First-principles data

Formula	Symmetry	Case	measured	Functional	Electron band mass [m₀]
KMgSb	No. 129	-4.5% biaxial strain in the (110) plane, other dimensions held	-	DFT-PBE	0.28
silicon(IV) oxide	No. 70	+0.5% biaxial strain in the (001) plane	SiO2 (amorphous): electron mass = 0.5 m_e (film, tunnelling effective mass, thermally grown thin oxide, Fowler-Nordheim tunnelling)	DFT-PBEsol	0.52